Simulation summary

We ran r2SCAN meta-GGA on Al-Ca divacancy in Al4Ca (I4/mmm) (remark: not checked against measurements; a lower path may exist) and found that its in-plane migration volume ΔV_m (basal plane) is 32.3 Å3 and its unstable-mode frequency (magnitude) at the saddle point for a jump in the ab plane is 2.0 THz.
When interstitial Si in Mo5Si3 (I4/mcm) is calculated with r2SCAN meta-GGA (remark: not checked against measurements), the ΔV_m (c axis) is 1.1 Å3, the effective attempt frequency from the Vineyard formula, c direction is 0.59 THz and the modulus of the saddle-point imaginary phonon frequency for c-axis migration is 1.4 THz.
When the titanium self-interstitial (Tiᵢ) in pentatitanium trisilicide (P6₃/mcm) is calculated with r2SCAN meta-GGA (remark: not checked against measurements; its lowest form is Ti on Si's site plus Si interstitial; uses lower magnetic states in which it wasn't relaxed), the ΔV_m (c axis) is -1.6 Å3, the effective attempt frequency from the Vineyard formula, c direction is 130 THz and the modulus of the saddle-point imaginary phonon frequency for c-axis migration is 4.7 THz.
We ran r2SCAN meta-GGA on a missing aluminum atom (VAl) in Al₃Hf (I4/mmm) (Al3Ti-type structure) (remark: not checked against measurements) and found that its ΔV_m (c axis) is 4.2 Å3, its effective attempt frequency from the Vineyard formula, c direction is 8.2 THz and its modulus of the saddle-point imaginary phonon frequency for c-axis migration is 4.3 THz.
We ran r2SCAN meta-GGA on V_Rh–V_Si complex in rhodium monosilicide (Pnma) (remark: not checked against measurements; a lower path may exist) and found that its migration volume along a is -4.0 Å3, its attempt frequency for hops along the a axis (Vineyard theory) is 610 THz and its magnitude of the imaginary frequency at the saddle point for migration along a is 3.3 THz.
We ran r2SCAN meta-GGA on Ru vacancy in RuAl (Pm-3m) (remark: not checked against measurements; uses lower magnetic states in which it wasn't relaxed) and found that its migration volume is 3.4 Å3, its ν_0 (Vineyard) is 1.1 THz and its absolute value of the saddle-point imaginary phonon frequency is 3.0 THz.
We ran r2SCAN meta-GGA on complex of one Cu atom on an Al site and one Al vacancy in CuAl (C2/m) (unit cell angle β = 125°) (remark: not checked against measurements; its lowest form is Cu vacancy plus 2 × Cu on Al's site; a lower path may exist; the path runs obliquely to this direction) and found that its ΔV_m (c axis) is 6.3 Å3, its effective attempt frequency from the Vineyard formula, c direction is 5.1 THz and its modulus of the saddle-point imaginary phonon frequency for c-axis migration is 3.0 THz.
We ran r2SCAN meta-GGA on V_Ni–V_Si complex in dinickel silicide (Pnma) (remark: not checked against measurements; a lower path may exist) and found that its activation volume of migration along the b axis is 1.0 Å3, its Vineyard attempt frequency along b is 5.3 THz and its modulus of the imaginary phonon frequency at the saddle-point configuration, jump along [010] is 1.9 THz.
We ran r2SCAN meta-GGA on Cu on Al's site paired with one Al vacancy in CuAl2 (I4/mcm) (remark: not checked against measurements; a lower path may exist) and found that its ΔV_m (c axis) is -1.1 Å3, its effective attempt frequency from the Vineyard formula, c direction is 42 THz and its modulus of the saddle-point imaginary phonon frequency for c-axis migration is 3.5 THz.
When complex of one Cu atom on an Al site and one Al vacancy in Cu₃Al (Pmmn) (in the setting with a < b) is calculated with r2SCAN meta-GGA (remark: not checked against measurements; its lowest form is Cu vacancy plus 2 × Cu on Al's site), the activation volume of migration along the b axis is 2.5 Å3, the Vineyard attempt frequency along b is 5.6 THz and the modulus of the imaginary phonon frequency at the saddle-point configuration, jump along [010] is 2.5 THz.
When V_Zr–V_Si complex in zirconium monosilicide (Cmcm) is calculated with r2SCAN meta-GGA (remark: not checked against measurements; a lower path may exist), the activation volume of migration along the b axis is 4.6 Å3, the Vineyard attempt frequency along b is 16 THz and the modulus of the imaginary phonon frequency at the saddle-point configuration, jump along [010] is 2.0 THz.
We ran r2SCAN meta-GGA on complex of one Ti atom on an Si site and one Si vacancy in titanium monosilicide (Pnma) (remark: not checked against measurements; a lower path may exist; uses lower magnetic states in which it wasn't relaxed) and found that its migration volume along a is 9.7 Å3, its attempt frequency for hops along the a axis (Vineyard theory) is 6.4 THz and its magnitude of the imaginary frequency at the saddle point for migration along a is 3.2 THz.
When the lanthanum self-interstitial (Laᵢ) in Al₂La (Fd3̄m) is calculated with r2SCAN meta-GGA (remark: not checked against measurements; its lowest form is La on Al's site plus Al interstitial; a lower path may exist), the migration volume is -9.4 Å3, the ν_0 (Vineyard) is 180 THz and the absolute value of the saddle-point imaginary phonon frequency is 1.2 THz.
We ran r2SCAN meta-GGA on a missing silicon atom (VSi) in hafnium disilicide (Cmcm) (remark: not checked against measurements) and found that its ΔV_m (c axis) is 1.0 Å3, its effective attempt frequency from the Vineyard formula, c direction is 3.5 THz and its modulus of the saddle-point imaginary phonon frequency for c-axis migration is 3.9 THz.
We ran r2SCAN meta-GGA on the silicon self-interstitial (Siᵢ) in ruthenium monosilicide (Pm3̄m) (remark: not checked against measurements; a lower path may exist) and found that its migration volume is 0.2 Å3, its ν_0 (Vineyard) is 16 THz and its absolute value of the saddle-point imaginary phonon frequency is 3.8 THz.
We ran r2SCAN meta-GGA on complex of one Al atom on an Sc site and one Sc vacancy in scandium trialuminide (Pm3̄m) (remark: not checked against measurements) and found that its migration volume is 11.4 Å3, its ν_0 (Vineyard) is 150 THz and its absolute value of the saddle-point imaginary phonon frequency is 2.7 THz.
When the hafnium self-interstitial (Hfᵢ) in hafnium monosilicide (Pnma) is calculated with r2SCAN meta-GGA (remark: not checked against measurements; its lowest form is Hf on Si's site plus Si interstitial; a lower path may exist), the activation volume of migration along the b axis is -1.4 Å3, the Vineyard attempt frequency along b is 7.0 THz and the modulus of the imaginary phonon frequency at the saddle-point configuration, jump along [010] is 1.4 THz.
We ran r2SCAN meta-GGA on complex of one Ni atom on an Si site and one Si vacancy in nickel monosilicide (Pnma) (remark: not checked against measurements; its lowest form is Ni vacancy plus 2 × Ni on Si's site; a lower path may exist; uses lower magnetic states in which it wasn't relaxed) and found that its migration volume along a is 9.0 Å3, its attempt frequency for hops along the a axis (Vineyard theory) is 0.30 THz and its magnitude of the imaginary frequency at the saddle point for migration along a is 1.9 THz.
We ran r2SCAN meta-GGA on complex of one Si atom on an W site and one W vacancy in pentatungsten trisilicide (I4/mcm) (remark: not checked against measurements; a lower path may exist) and found that its in-plane migration volume ΔV_m (basal plane) is 4.4 Å3, its ν* (Vineyard), ⊥ c is 90 THz and its unstable-mode frequency (magnitude) at the saddle point for a jump in the ab plane is 1.9 THz.
When a missing silicon atom (VSi) in yttrium monosilicide (Cmcm) is calculated with r2SCAN meta-GGA (remark: not checked against measurements; a lower path may exist; uses lower magnetic states in which it wasn't relaxed), the activation volume of migration along the b axis is 20.4 Å3, the Vineyard attempt frequency along b is 22 THz and the modulus of the imaginary phonon frequency at the saddle-point configuration, jump along [010] is 1.4 THz.
We ran r2SCAN meta-GGA on a missing aluminum atom (VAl) in Al₂Ti (Cmmm) (in the setting with a < b) (remark: not checked against measurements) and found that its activation volume of migration along the b axis is 2.6 Å3, its Vineyard attempt frequency along b is 11 THz and its modulus of the imaginary phonon frequency at the saddle-point configuration, jump along [010] is 5.1 THz.
When Al on Re's site paired with one Re vacancy in Re2Al (I4/mmm) is calculated with r2SCAN meta-GGA (remark: not checked against measurements; a lower path may exist; uses lower magnetic states in which it wasn't relaxed), the ΔV_m (c axis) is 0.1 Å3, the effective attempt frequency from the Vineyard formula, c direction is 430 THz and the modulus of the saddle-point imaginary phonon frequency for c-axis migration is 1.8 THz.
We ran r2SCAN meta-GGA on Ti vacancy in Al3Ti (I4/mmm) (D022 structure) (remark: not checked against measurements) and found that its in-plane migration volume ΔV_m (basal plane) is 1.8 Å3, its ν* (Vineyard), ⊥ c is 70 THz and its unstable-mode frequency (magnitude) at the saddle point for a jump in the ab plane is 3.6 THz.
When V_Al–V_Zr complex in zirconium trialuminide (I4/mmm) (D0_23 structure) is calculated with r2SCAN meta-GGA (remark: not checked against measurements; a lower path may exist), the ΔV_m (c axis) is 2.2 Å3, the effective attempt frequency from the Vineyard formula, c direction is 270 THz and the modulus of the saddle-point imaginary phonon frequency for c-axis migration is 2.3 THz.